## Ni5Sn in Cmmm, orthorhombic, (001) biaxial strain, ε∥ = +3%, ε⊥ = 0
DFT (r2SCAN) results
average nearest-neighbor distance: 2.519 angstrom
d_min(Ni–first shell): 2.465 angstrom
maximum distance from Ni to its first-shell neighbors: 2.694 angstrom

## NaLaZr2O6 in R3, on the lattice of NaLaTi2O6
DFT (PBEsol) results
average nearest-neighbor distance: 2.025 angstrom
⟨dNN⟩ (Zr site, 6-fold coordination): 2.010 angstrom

## MgCdGe in F-43m, cubic, +2.25% axial strain along [111] at fixed cross-section
DFT (r2SCAN) results
average nearest-neighbor distance: 2.787 angstrom
d_min(Cd–first shell): 2.788 angstrom
maximum distance from Cd to its first-shell neighbors: 2.829 angstrom

## PbMg2Cl6 in P-31m, trigonal, +1.12% shear, axes [1-100] and [11-20]
hybrid DFT (HSE06) results
average nearest-neighbor distance: 2.547 angstrom
d_min(Mg–first shell): 2.499 angstrom
maximum distance from Mg to its first-shell neighbors: 2.509 angstrom

## Ti5Mo4 in P-3m1, trigonal, (10-10) biaxial strain, ε∥ = +2.4%, ε⊥ = 0
DFT (r2SCAN) results
average nearest-neighbor distance: 2.566 angstrom
d_min(Ti–first shell): 2.550 angstrom
maximum distance from Ti to its first-shell neighbors: 3.324 angstrom

## Fe2Pd3 in Cmcm, orthorhombic, 90° spiral magnetic order
DFT (PBEsol) results
average nearest-neighbor distance: 2.628 angstrom

## MoIrSi in Pnma, orthorhombic, keeping the MoCoSi lattice
DFT (r2SCAN) results
average nearest-neighbor distance: 2.320 angstrom
⟨dNN⟩ (Ir site, 4-fold coordination): 2.296 angstrom

## Ta2MoO8 in Cmm2, +6.75% shear strain between [010] and [001]
DFT (r2SCAN) results
remark: doubtful: the cells may differ in a second way, such as a distortion that only some of them made, so their differences needn't come from the stated change
average nearest-neighbor distance: 1.866 angstrom

## Ti3Cu4 in I4/mmm, tetragonal, -2.4% axial strain along [001] at fixed cross-section
DFT (r2SCAN) results
average nearest-neighbor distance: 2.562 angstrom
d_min(Cu–first shell): 2.529 angstrom
maximum distance from Cu to its first-shell neighbors: 3.115 angstrom

## Ag3RhCo6 in P3m1, trigonal, keeping the Ir3RhCo6 lattice
DFT (PBEsol) results
average nearest-neighbor distance: 2.465 angstrom
⟨dNN⟩ (Ag site, 12-fold coordination): 2.632 angstrom

## SiSe in Cm, monoclinic, keeping the SiTe lattice
rVV10 results
average nearest-neighbor distance: 2.363 angstrom
⟨dNN⟩ (Se site, 2-fold coordination): 2.363 angstrom

## SrCd3Al2 in P6/mmm, hexagonal, keeping the SrAg3Al2 lattice
DFT (r2SCAN) results
average nearest-neighbor distance: 2.816 angstrom
⟨dNN⟩ (Cd site, 8-fold coordination): 2.803 angstrom

## AgNa2VSe4 in I-42m, on the lattice of KNa2VSe4
hybrid DFT (HSE06) results
average nearest-neighbor distance: 2.585 angstrom
⟨dNN⟩ (Ag site, 8-fold coordination): 3.585 angstrom

## LaTaSbO6 in P312, trigonal, keeping the LaRuSbO6 lattice
DFT (PBEsol) results
average nearest-neighbor distance: 2.041 angstrom
⟨dNN⟩ (Ta site, 6-fold coordination): 1.987 angstrom

## TiCr5Ga2 in P-4m2, tetragonal
DFT (r2SCAN) results
remark: doubtful
average nearest-neighbor distance: 2.326 angstrom

## NaLiMgZrSe4 in P2/m, monoclinic, -1.5% axial strain along [100] at fixed cross-section
hybrid DFT (HSE06) results
average nearest-neighbor distance: 2.724 angstrom
d_min(Zr–first shell): 2.666 angstrom
maximum distance from Zr to its first-shell neighbors: 2.721 angstrom

## Pt5NiSi6 in C2/m, monoclinic, keeping the Co5NiSi6 lattice
DFT (PBEsol) results
average nearest-neighbor distance: 2.325 angstrom
mean first-shell distance at the Pt site: 2.538 angstrom

## Ru3PtAl4 in R-3m, +1.5% biaxial strain in the (0001) plane, other dimensions held
DFT (r2SCAN) results
average nearest-neighbor distance: 2.571 angstrom
d_min(Ru–first shell): 2.529 angstrom
maximum distance from Ru to its first-shell neighbors: 3.053 angstrom

## YOBr in R-3m, rhombohedral, keeping the YOCl lattice
HSE06+D3 results
average nearest-neighbor distance: 2.460 angstrom
⟨dNN⟩ (Br site, 3-fold coordination): 2.885 angstrom

## Co2B in I4/mcm, tetragonal, (001) biaxial strain, ε∥ = +2.4%, ε⊥ = 0
DFT (PBEsol) results
average nearest-neighbor distance: 2.124 angstrom
d_min(B–first shell): 2.087 angstrom
maximum distance from B to its first-shell neighbors: 2.143 angstrom

## beta-Mo2N, +2.4% shear, axes [110] and [001]
DFT (r2SCAN) results
average nearest-neighbor distance: 2.093 angstrom
d_min(N–first shell): 2.093 angstrom
maximum distance from N to its first-shell neighbors: 2.134 angstrom

## WO3 in R-3c, rhombohedral, keeping the IrO3 lattice
DFT (r2SCAN) results
average nearest-neighbor distance: 1.886 angstrom
⟨dNN⟩ (W site, 6-fold coordination): 1.886 angstrom

## Ti5Nb4Al in P4/mmm, tetragonal, keeping the Ti5W4Al lattice
DFT (r2SCAN) results
average nearest-neighbor distance: 2.736 angstrom
⟨dNN⟩ (Nb site, 14-fold coordination): 2.935 angstrom

## MgPd5Ga2 in I4/mmm, tetragonal, keeping the MgPd5Cd2 lattice
DFT (r2SCAN) results
average nearest-neighbor distance: 2.683 angstrom
⟨dNN⟩ (Ga site, 12-fold coordination): 2.763 angstrom